According to TASK, GaNbO4 (Cmcm) has a calculated band-gap energy of 4.88 eV.